Ni2CoSe2 (C2) by r²SCAN => density 7.34 g/cc, formation energy ΔE_cp relative to the most competing phases 79 meV per atom, cohesion energy 4.02 eV atom⁻¹, DOS(E_F) 0.44 per eV per atom
Co2VO5 (C2/c, #15) by HSE => mean atomic volume 11.8 Å^3/atom
CaLuMg2Ni8 (R3m) by r²SCAN => density 7.38 g/cc, formation energy ΔE_cp relative to the most competing phases 5 meV per atom, cohesion energy 4.17 eV atom⁻¹, DOS(E_F) 0.88 per eV per atom
PaC (Fm-3m) by r²SCAN => shear modulus 85 GPa, elastic modulus (E) 220 GPa
BaAuI3 (P4/nmm, #129) by HSE => calculated band-gap energy 3.36 eV
PaNiP (P-6m2, #187) by r²SCAN => density 10.62 g/cc, formation energy ΔE_cp relative to the most competing phases -124 meV per atom, cohesion energy 5.98 eV atom⁻¹, DOS(E_F) 0.21 per eV per atom
CsLaCd2Te4 (P3m1) by r²SCAN => E_form -1.15 eV atom⁻¹
CsTl2CrTe3 (P1, #1) by r²SCAN => mean atomic volume 36.9 Å^3/atom
Co2Mn2O5(OH)3 (Pm, #6) by r²SCAN => E_form -1.49 eV atom⁻¹
C15 Laves phase BaPd2 by r²SCAN => E_form -0.65 eV atom⁻¹
ZnTiN2 (P3m1, #156), compare: structure by LDA against the same structure => relative energy ΔE_LDA with respect to the trial's reported lower-energy structure -1 meV per atom
K2VF5·H2O (C2/c, #15) by r²SCAN+U => density 2.70 g/cc, formation energy ΔE_cp relative to the most competing phases -10 meV per atom